Computed values

PET-OMat-S (machine-learned potential) gives SiO₂ (Pna2₁, No. 33) (uniaxially strained by +1.2% along [010]) a strain energy per atom of 0.397 meV atom⁻¹ and a longitudinal stress in uniaxial tension (+) or compression (−) of 0.675 GPa.
GLLB-SC predicts that AlB₂N₃ (Cm, No. 8) (under +3.6% shear between [010] and [100]) has a calculated lowest direct bandgap of 5.730 eV.
PBE predicts that TaNbC2 (R-3m) has an average volume per atom of 11.2 Å³/atom.
PBE+D3(BJ) gives AsAl₃B₄N₈ (Pmm2, No. 25) a N(E) within ~0.4 eV of EF of 0.272 states/eV per atom.
MACE-MPA-0 (machine-learned potential) gives ZnV₂Se₄ (Fd3̄m, No. 227) a G_VRH of 20.76 GPa, a Hill-averaged Young's modulus of 56.42 GPa, a C11 of 88.67 GPa, a C12 of 55.76 GPa, a C44 of 24.25 GPa and a Poisson's ratio (Hill) of 0.359.
PBEsol0 predicts that CuAu-ordered Ga₂PAs (P4̄m2, No. 115) has a calculated bandgap energy of 2.13 eV. In the lab, GaP0.5As0.5 (alloy, F-43m) shows a band gap of 2.05 eV.
PBE predicts that CrPtO₂ (C2/m, No. 12) has a maximum local spin moment of 2.595 Bohr magnetons.
PBE+U gives Sr₅Fe₂BiO₁₀ (I4/mmm, No. 139) an a of 5.394 Å and a unit-cell parameter c of 18.23 Å.
PBEsol predicts that CdSnSi₂O₇ (C2, No. 5) (+1.5% biaxial strain parallel to (001)) has an electron effective mass of 0.34 m0.
PBE gives CsInI₂ (P3̄m1, No. 164) an E_form of -1.09 eV per atom.
SevenNet-l3i5 (machine-learned potential) gives MnRu₃B₂C₂ (P6̄m2, No. 187) (remark: without LO-TO splitting) a highest phonon wavenumber at q = 0 (without LO–TO splitting) of 697 cm⁻¹.
r²SCAN gives ReTeMoO₉ (Amm2, No. 38) (remark: doubtful: it includes the strain energy of another functional's geometry) an E_form of -1.46 eV per atom.